Calculated properties

- stillwellite-type BLaO5Si [P3_1], V_O, at (-0.05, 0.95, 0.45), Wyckoff 3a: DFT-HSE06 (remark: further charges may be stable) (+2/0) CTL above the VBM 3.93 eV, (+2/0) CTL below the CBM 3.25 eV
- CaCuSe2TeY [Cmcm], V_Cu: DFT-HSE06 (0/-1) CTL above the VBM 0.03 eV, (0/-1) CTL below the CBM 1.44 eV
- SnSr2 [Pnma], Sr_i: r2SCAN with HSE06 band edges (remark: further charges may be stable) (+2/+1) CTL above the VBM 0.56 eV, (+2/+1) CTL below the CBM 0.03 eV, (+1/0) CTL above the VBM 0.58 eV, (+1/0) CTL below the CBM 0.01 eV
- quartz (silica) [P3_221], S_O-F_i associate: PBE0 (remark: S_O–F_i(+3) can rearrange into a lower defect; S_O–F_i(+3) may not be converged; the host may rearrange around S_O–F_i(+3)) (+3/+1) CTL above the VBM 0.52 eV
- Ba3S2Se5Th [Imm2], V_Th: DD-RSH-CAM (+4/+3) CTL above the VBM 0.41 eV, (+4/+3) CTL below the CBM 2.55 eV, (+1/0) CTL above the VBM 0.94 eV, (+1/0) CTL below the CBM 2.01 eV, (0/-2) CTL above the VBM 1.45 eV, (0/-2) CTL below the CBM 1.50 eV
- NdPS [Pnma], V_P: DFT-HSE06 (remark: 4f levels left out) (+1/0) CTL above the VBM 0.28 eV, (+1/0) CTL below the CBM 0.49 eV, (0/-1) CTL above the VBM 0.35 eV, (0/-1) CTL below the CBM 0.42 eV
- DyLi3Sb2 [P-3m1], V_Dy: DFT-HSE06 (remark: further charges may be stable; 4f levels left out) (0/-1) CTL above the VBM 0.00 eV, (0/-1) CTL below the CBM 0.12 eV, (-1/-2) CTL above the VBM 0.02 eV, (-1/-2) CTL below the CBM 0.10 eV, (-2/-3) CTL above the VBM 0.04 eV, (-2/-3) CTL below the CBM 0.08 eV
- GaAl3N4 [P-43m], Fe on Ga's site: DFT-HSE06 (+1/0) CTL above the VBM 0.34 eV, (+1/0) CTL below the CBM 4.29 eV, (0/-1) CTL above the VBM 3.34 eV, (0/-1) CTL below the CBM 1.29 eV